Simulation summary

tetragonal Ag3Te2 in P4mm was studied in PBEsol, where its compression modulus equals 55 GPa.

Within LDA, CoNi2Ge3 in P4/mmm is found to have an electronic DOS in a window of about ±0.2 eV centered on the Fermi energy of 0.684 states/eV per atom, a near-E_F spin polarization of -18.90 % and a largest local magnetic moment (spin contribution) of 0.300 Bohr magnetons.

Within PET-OMat-S (machine-learned potential), hexagonal InBiO2 in P63/mmc (ε_biax = -2.4% in the (11-20) plane) is found to have a total energy per atom referenced to zero strain of 12.94 meV per atom and an average in-plane stress (tensile positive) of -5.196 GPa.

Within PET-OMAD-S (machine-learned potential), BaCaZnAu2 in I-4m2 is found to have a G_H of 12.39 GPa, a Young's modulus (Voigt–Reuss–Hill average) of 34.22 GPa, a stiffness matrix element C11 of 58.14 GPa, a stiffness matrix element C12 of 47.28 GPa, a stiffness matrix element C13 of 36.81 GPa and a stiffness matrix element C33 of 72.94 GPa.